Calculated properties

Task: estimate the r2SCAN ΔSCF result for an O atom (of a hydroxyl; neighbours Zn at 1.95 Å (which has 3 O), In at 2.13 Å (4 O); H at 0.974 Å; 0.97 Å from the defect) at an O vacancy holding two H (charge +2; as one H on metal and a hydroxyl; the missing O was bonded to 2 In and 1 Ga; nearest metals Ga at 1.7 Å, In at 2.0 Å, In at 2.3 Å, In at 3.6 Å and Zn at 4.6 Å) in amorphous InGaZnO4 of low density (4.75 g/cm³) (remark: a learned potential made the glass; without the cell's charged background, about 0.2 eV higher per unit of positive charge).
Answer: core-level O 1s binding-energy shift (relative to its element's mean in the defect-free film) 1.71 eV